Compound	Space group	Case	Theory	Energy of the cheapest swap of two unlike atoms [eV]
BiS₃Sc	Pnma, No. 62	elements: metals	r2SCAN+rVV10	1.09
Ge₂Mn₁₃	P-1, No. 2	-	DFT-r2SCAN	0.09
LiBeP	P4/nmm	-	DFT-r2SCAN	1.85
GeNb	Immm, No. 71	-	DFT-r2SCAN	4.03